Computed values

Within HSE06, iridium platinum palladium silicide (IrPt5Pd4Si5) in C2 (middle pair) is found to have a DOS near EF (about ±0.4 eV) of 0.254 states/eV per atom.
Within PBEsol, intermetallic Pb7Ga2 in P-31m is found to have a DOS near EF (about ±0.4 eV) of 0.472 states/eV per atom.
Within HISS, intermetallic HfZrNb2Sn2 in I4mm is found to have a DOS near EF (about ±0.4 eV) of 0.406 states/eV per atom.
Within PBEsol, a substitutional Cl impurity at the N site (next to 3 Hf and 3 Zr) in hafnium zirconium nitride (Hf3Zr5N8) in R-3m (1 in 16) is found to have a DOS near EF (about ±0.4 eV) of 0.326 states/eV per atom.
Within r²SCAN+rVV10, Mn substituting for Ni in Mg2Ni3As in R-3m (1 in 12) is found to have a DOS near EF (about ±0.4 eV) of 0.463 states/eV per atom, a spin polarization near the Fermi level of 0.82 %, a total spin moment ms of the cell of 3.059 μB and a maximum local spin moment of 3.334 μB.
Within TM, a substitutional Na impurity at the Pt site in Cu3Au-type Cu3Pt (12.5% Na) is found to have a DOS near EF (about ±0.4 eV) of 0.398 states/eV per atom.
Within HSE06, a neutral La vacancy in lanthanum platinum germanide (LaPtGe2) in P21/m (32-atom cell) is found to have a DOS near EF (about ±0.4 eV) of 0.343 states/eV per atom.
VTaC2 in P4mm was studied in r²SCAN, where its DOS near EF (about ±0.4 eV) equals 0.447 states/eV per atom.
Zn substituting for Nb in 2H-NbS2 in P63/mmc (1 in 8) was studied in HSE06+D3(BJ) (remark: doubtful: the cells may differ in a second way, such as a distortion that only some of them made, so their differences needn't come from the stated change), where its DOS near EF (about ±0.4 eV) equals 0.415 states/eV per atom.
Within HSE03, intermetallic AgCu8In3 in P3m1 is found to have a DOS near EF (about ±0.4 eV) of 0.255 states/eV per atom.
intermetallic CaMgCu in P31m was studied in HSE06, where its DOS near EF (about ±0.4 eV) equals 0.499 states/eV per atom.
Within HSE06, a neutral native In interstitial in intermetallic La3Rh2In3 in P31m (24-atom cell) is found to have a DOS near EF (about ±0.4 eV) of 0.533 states/eV per atom.
magnesium rhodium aluminum germanide (Mg2RhAl4Ge2) in C2/m was studied in HSE06, where its DOS near EF (about ±0.4 eV) equals 0.176 states/eV per atom.
Within optPBE-vdW, a substitutional W impurity at the Tc site in technetium bromide (TcBr3) in Pmmn (25% W) is found to have a DOS near EF (about ±0.4 eV) of 0.798 states/eV per atom.
Within r²SCAN, a substitutional Bi impurity at the Hf site (13-fold site) in hafnium telluride (Hf3Te2) in I4/mmm (1 in 15) is found to have a DOS near EF (about ±0.4 eV) of 0.497 states/eV per atom.
Within LDA, La4AlGa3 in C2/m is found to have a DOS near EF (about ±0.4 eV) of 0.636 states/eV per atom.
A substitutional Nb impurity at the Sc site (next to 2 Hf, 9 Sc and 1 Zr) in intermetallic Sc8Hf2Zr in P-1 (1 in 24) was studied in HSE06, where its DOS near EF (about ±0.4 eV) equals 1.054 states/eV per atom.
Within rVV10, a neutral Se vacancy (site 1 of 4) in Pt2TaS2Se4 in P3m1 (36-atom cell) is found to have a DOS near EF (about ±0.4 eV) of 0.387 states/eV per atom.
Within MVS, hafnium vanadium sulfide (HfVS4) in P-3m1 is found to have a DOS near EF (about ±0.4 eV) of 0.381 states/eV per atom, a spin polarization near the Fermi level of 88.92 % and a maximum local spin moment of 1.226 μB.
Within HSE06, a neutral native O interstitial in zirconium oxide (Zr2O) in P-3m1 (27-atom cell) is found to have a DOS near EF (about ±0.4 eV) of 0.271 states/eV per atom.
Within PBEsol, a substitutional Hf impurity at the Co site in C15 Co2Nb (1 in 16) is found to have a DOS near EF (about ±0.4 eV) of 1.448 states/eV per atom.
Within r²SCAN+SOC, a substitutional Lu impurity at the Y site in intermetallic YCu3Al2 in Cmcm (1 in 4) is found to have a DOS near EF (about ±0.4 eV) of 0.393 states/eV per atom.
barium calcium manganese oxide (BaCaMn2O5) in P4/mmm was studied in PBEsol (remark: not the ground state), where its DOS near EF (about ±0.4 eV) equals 0.284 states/eV per atom, its spin polarization near the Fermi level equals 19.99 % and its maximum local spin moment equals 3.201 μB.
Within MVS, a neutral Ca vacancy in intermetallic CaZrIr2 in P4/mmm (32-atom cell) is found to have a DOS near EF (about ±0.4 eV) of 0.362 states/eV per atom.
Within MGGAC, a substitutional Pd impurity at the Ag site (next to 10 Ag and 2 As) in silver arsenide (Ag8As) in I4/mmm (1 in 24) is found to have a DOS near EF (about ±0.4 eV) of 0.297 states/eV per atom.
Within r²SCAN+SOC, a neutral Au vacancy in Mg2RhAu in Fm-3m (32-atom cell) is found to have a DOS near EF (about ±0.4 eV) of 0.359 states/eV per atom.
Neutral C in an interstitial position in barium tin germanide (BaSn2Ge2) in I4/mmm (25-atom cell) was studied in HSE12 (remark: doubtful), where its DOS near EF (about ±0.4 eV) equals 0.298 states/eV per atom.
Within PBEsol, a neutral Ni vacancy in iridium nickel silicide (Ir3NiSi2) in P-4m2 (24-atom cell) is found to have a DOS near EF (about ±0.4 eV) of 0.688 states/eV per atom.
Within r²SCAN+D3(BJ), C substituting for Se (site 2 of 2) in 4Hb-TaSe2 in P63/mmc (1 in 24) is found to have a DOS near EF (about ±0.4 eV) of 0.482 states/eV per atom.
A neutral vanadium vacancy in niobium vanadium carbide (NbV2C2) in R-3m (35-atom cell) was studied in r²SCAN, where its DOS near EF (about ±0.4 eV) equals 0.492 states/eV per atom.
Ga8AsP3Sb4 in C2/m was studied in PBEsol, where its DOS near EF (about ±0.4 eV) equals 0.403 states/eV per atom and its excess enthalpy over a mechanical mixture of C2/m Ga2PSb and C2/m Ga2AsSb equals 3.348 meV/atom.
Within HSE06, a substitutional Cl impurity at the S site in Fe3Sr2O3S2 in Pbam (1 in 8) is found to have a DOS near EF (about ±0.4 eV) of 0.005 states/eV per atom, a total spin moment ms of the cell of 47 μB and a maximum local spin moment of 3.495 μB.